Simulation summary

Calculations on a (112̄0)-oriented surface of Ge₉C in R3m, No. 160 (7.8 Å thick) with r²SCAN yield an electron affinity of 4.62 eV. With HSE06, we obtain for neutral antisite indium on the platinum sublattice in BaPt₄In in F4̄3m, No. 216 (relative to the pure elements, supercell of 24 atoms) (remark: doubtful: it includes the strain energy of another functional's geometry) a formation energy of 0.23 eV.